| compound | symmetry | functional | hole mass (harmonic mean over directions) [m_e] |
|---|---|---|---|
| monoclinic Al5NP3As | No. 8 | DFT (PBE) | 0.402 |